First-principles data

LaAgIn₅ in P4/mmm, -2.25% (001) biaxial strain
functional: GGA-PBEsol
volume: 24 Å³ per atom

AuPbAs in P2₁3
functional: DFT-LDA
volume: 23 Å³ per atom

MnCo3Ni2 in Amm2
functional: GGA-PBEsol
volume: 10 Å³ per atom

Mg₂Cd₂Zn₃S₇ in Cm
functional: GGA-PBEsol
volume: 22 Å³ per atom

Pb₃ZnSTe₃ in R3m
functional: GGA-PBEsol
volume: 37 Å³ per atom

Cd₃GeS₃Te in Amm2
functional: GGA-PBEsol
volume: 25 Å³ per atom

NiCu in Pm-3m
functional: optB88-vdW
volume: 11 Å³ per atom

Pb2Mg6Se4Te3S in Fmm2, -1% biaxial strain in the (001) plane
functional: HSE
volume: 31 Å³ per atom

CIN in R3m
functional: r2SCAN+D3(BJ)
volume: 26 Å³ per atom

RuPd₅ in C2/m, -1.6% [100] uniaxial strain
functional: GGA-PBEsol
volume: 14 Å³ per atom

Ca₄Se₃ in R-3m
functional: GGA-PBEsol
volume: 28 Å³ per atom

In2Al3N5 in R3m
functional: GGA-PBEsol
volume: 12 Å³ per atom